First-principles data

BeHg2Zn2S5 [R3m, No. 160] by MGGAC => electron band mass 0.21 m₀
Cd5SeTe4 [I-4m2, No. 119] by r2SCAN => electron band mass 0.09 m₀
Hg3MoN4 [Pmn21] by r²SCAN+rVV10 => electron band mass 1.18 m₀
CsAgCdO2 [C2/m] by r2SCAN => electron band mass 0.42 m₀